At the PET-OMat-S (machine-learned potential) level, ordered Sc0.5In0.25Al0.25N in P2/m shows a mean atomic volume of 11 Å³/atom.